the gas-phase protolysis Ti(N(CH3)2)2Cl2 + HCOOH → Ti(N(CH3)2)2(HCOO)Cl + HCl was studied in ωB97X-D3(BJ), where its d(Ti–O) of the new bond in the first product equals 2.12 angstrom, its Mayer bond order (MBO) of the newly formed Ti–O bond in the first product equals 1.02, its Hirshfeld partial charge on the Ti atom of the first product equals 0.49 e, its r_H–Cl (new bond in product 2) equals 1.28 angstrom and its BO_Mayer(H–Cl) of the new bond in product 2 equals 0.99.
the transition state of the aqueous hydrolytic cleavage of Ti-O in Ti(OH)₃-OTi(OH)₃ (TiO₂ model cluster) (1 further explicit water, in pure water, hydrolysis; at this point: Ti-O breaks) was studied in B3LYP-D4/C-PCM, where its Ti–O distance to the leaving group equals 3.019 angstrom and its magnitude of the imaginary vibrational frequency equals 61 1/cm.
the product complex of the gas-phase protolysis Ti(CH₃CH(CH₃)O)4 + HCOOH → Ti(CH₃CH(CH₃)O)3(HCOO) + CH₃CH(CH₃)OH (singlet state) was studied in ωB97X-D3(BJ), where its Ti-O internuclear distance for the bond broken in going from reactants to products equals 2.11 angstrom, its titanium-oxygen bond order from Mayer analysis for the bond that the reaction breaks equals 0.40, its H-O internuclear distance for the bond broken in going from reactants to products equals 1.62 angstrom, its hydrogen-oxygen bond order from Mayer analysis for the bond that the reaction breaks equals 0.17, its distance between the Ti and O atoms that become bonded in the reaction equals 2.01 angstrom and its Ti-O MBO (bond formed on reaction) equals 0.51.